Q: What does the study of adsorption in HSE06+D4 (starting from r2SCAN's structures) give for the (20-1) surface of CuTa2Te4 (space group C2/m)?
A: The O adsorption energy (HSE06+D4) is 0.077 eV.

Task: estimate the r2SCAN+rVV10 result for Pt3CuAs8(01-12) (space group R-3, #148).
Answer: surface energy 1.5 J/m²

Q: What does HSE06+D3 give for MgTeO4 (space group P2/c, #13)?
A: The calculated direct gap Eg^dir is 4.05 eV, the calculated band gap in the presence of spin-orbit coupling is 3.94 eV, the mass density is 5.59 g/cm3 and the energy relative to competing phases is -55 meV/atom.

Q: What does DFT (r2SCAN) give for B2 TiZn(110)?
A: The WF is 4.4 eV.